According to r2SCAN+rVV10, an antiparallel bilayer of SnS2 on GaSe sliding from AbbA BaC to AbbA CbA stacking (sites lettered from the bottom, anions in capitals, strained to a common lattice) (remark: not checked against measurements) has a lattice const. of 3.704 angstrom, an equibiaxial strain in the GaSe layer of -1.26 %, an equibiaxial strain in the SnS₂ layer of 1.33 %, a change in the electrostatic potential step (top vacuum minus bottom vacuum) of 10.3 mV, an out-of-plane 2D switchable polarisation (magnitude of ΔPz/2) of 0.045 pC/m and an interlayer binding energy (in AbbA BaC stacking) of 15.28 meV/Å².

According to DFT (LDA), a bilayer of α-In2Se3 (fourfold side down) on α-In2Se3 (fourfold side up) sliding from AcBbA BcCaB to AcBbA CaAbC stacking (at +2% biaxial strain, sites lettered from the bottom, anions in capitals) (remark: not checked against measurements; a layer's own planes slip at some shifts, so it may keep its form only by symmetry) has an a (fixed at the monolayer value for the given strain) of 4.061 angstrom, a change in the electrostatic potential step (top vacuum minus bottom vacuum) of -0.7 mV, an out-of-plane 2D switchable polarisation (magnitude of ΔPz/2) of 0.003 pC/m and an ideal interlayer shear strength of 387 MPa.

According to rev-vdW-DF2, a 5-layer stack of MoS2 in AbA BaB AcA BaB AbA stacking (sites lettered from the bottom, anions in capitals) (remark: not checked against measurements) has a lattice constant (fixed at the monolayer value) of 3.163 angstrom, an interlayer binding energy per unit area per interface of 22.72 meV Å⁻², a potential step (top vacuum minus bottom vacuum) of 0.0 mV and an out-of-plane 2D polarisation (positive upwards) of 0.000 pC/m.

At the DFT (LDA) level, a 4-layer stack of BN in Ab Ca Ac Ca stacking (stacking notation starts at the bottom, capitals mark anions) (remark: not checked against measurements) shows a lattice constant (fixed at the monolayer value) of 2.489 angstrom, a potential step (top vacuum minus bottom vacuum) of -151.3 mV and an out-of-plane 2D polarisation (positive upwards) of -1.340 pC/m.

According to rev-vdW-DF2, a parallel bilayer of WSe2 sliding from AbA BcB to AbA CaC stacking (under a vertical pressure of 4 GPa, sites lettered from the bottom, anions in capitals) (remark: not checked against measurements) has a lattice constant (fixed at the monolayer value) of 3.299 angstrom, a change in the electrostatic potential step (top vacuum minus bottom vacuum) of 197.9 mV, an out-of-plane 2D switchable polarisation (magnitude of ΔPz/2) of 0.876 pC/m, a 2D elastic stiffness constant C11 of the monolayer of 124.9 N/m and a 2D elastic stiffness constant C12 of the monolayer of 22.6 N/m.

According to optB86b-vdW, a parallel WS₂ bilayer whose stacking order changes from AbA BcB to AbA CaC as one layer slides over the other (+2% equibiaxial strain, bottom-up stacking notation, uppercase anions) (remark: not checked against measurements) has an a (fixed at the monolayer value for the given strain) of 3.232 angstrom, a change in the electrostatic potential step (top vacuum minus bottom vacuum) of 128.4 mV, an out-of-plane 2D switchable polarisation (magnitude of ΔPz/2) of 0.568 pC/m, a 2D elastic stiffness constant C11 of the monolayer of 130.5 N/m and a 2D elastic stiffness constant C12 of the monolayer of 27.7 N/m.

According to rev-vdW-DF2, a parallel bilayer of InSe sliding from AbbA BccB to AbbA CaaC stacking (under a vertical pressure of 2 GPa, sites lettered from the bottom, anions in capitals) (remark: not checked against measurements) has a lattice constant (fixed at the monolayer value) of 4.035 angstrom, a change in the electrostatic potential step (top vacuum minus bottom vacuum) of 26.9 mV, an out-of-plane 2D switchable polarisation (magnitude of ΔPz/2) of 0.119 pC/m, a 2D elastic stiffness constant C11 of the monolayer of 51.9 N/m and a 2D elastic stiffness constant C12 of the monolayer of 13.9 N/m.

According to rev-vdW-DF2, a 4-layer MoSe₂ homostructure with AbA CaC AcA CbC interlayer registry (stacking notation starts at the bottom, capitals mark anions) (remark: not checked against measurements) has a lattice constant (fixed at the monolayer value) of 3.294 angstrom, an interlayer binding energy per unit area per interface of 22.72 meV Å⁻², a potential step (top vacuum minus bottom vacuum) of 0.0 mV and an out-of-plane 2D polarisation (positive upwards) of 0.000 pC/m.

At the DFT (LDA) level, a stack of MoSe2, WSe2 and WSe2 (bottom to top) in AbA BaB CbC stacking (registry given bottom first, anions in caps, strained to a shared lattice constant a) (remark: not checked against measurements) shows a lattice const. of 3.250 angstrom, a potential step (top vacuum minus bottom vacuum) of 110.9 mV and an out-of-plane 2D polarisation (positive upwards) of 0.982 pC/m.

According to DFT (LDA), an antiparallel bilayer of WS2 on MoS2 sliding from AbA BaB to AbA CbC stacking (registry given bottom first, anions in caps, strained to a shared lattice constant a) (remark: not checked against measurements) has a lattice const. of 3.126 angstrom, a change in the electrostatic potential step (top vacuum minus bottom vacuum) of -2.7 mV, an out-of-plane 2D switchable polarisation (magnitude of ΔPz/2) of 0.012 pC/m, a sliding barrier Eb from the AbA BaB state of 31.06 meV per unit cell, a barrier height per area ΔE/A for sliding out of AbA BaB stacking of 3.671 meV Å⁻² and a sliding barrier height (initial stacking AbA CbC) of 3.50 meV per unit cell.